At the r2SCAN+rVV10 level, cubic KAg₃HfS₄ (P4̄3m, No. 215) shows a NN Hf–S separation of 2.39 Å, a NN Ag–S separation of 2.61 Å and a NN K–S separation of 2.99 Å.
According to r2SCAN+rVV10, Rb3Ca2US6 (C2/m) has a number of electrons in occupied 4p states per Rb atom of 6.0, an occupied Rb 4p band centre relative to the VBM of -10.55 eV, a number of electrons in occupied 6d states per U atom of 2.7, a number of electrons in occupied 5f states per U atom of 2.8, an occupied U 5f band centre relative to the VBM of -0.83 eV and a number of electrons in occupied 3p states per S atom of 5.0.